- ordered In0.5Ga0.5P0.5Sb0.5 (space group R3m, #160), uniaxial [0001] strain of -2.4%: PBE+D3(BJ) density of states within about 0.2 eV of the Fermi level 0.140 states/eV per atom, energy relative to the unstrained cell 4.287 meV/atom, uniaxial stress, positive in tension -2.172 GPa
- tetragonal strontium molybdate(VI), uniaxial [001] strain of +2%: HSE06@PBE theoretical band gap 5.5 eV
- ordered Cd0.25Zn0.75S0.5Te0.5 (space group P-4m2, #115): DFT (PBE) (remark: doubtful) hole mass (harmonic mean over directions) 0.217 m_e
- Si3GeSn2 (space group Imm2, #44), uniaxial [010] strain of +3%: WC density of states within about 0.2 eV of the Fermi level 0.140 states/eV per atom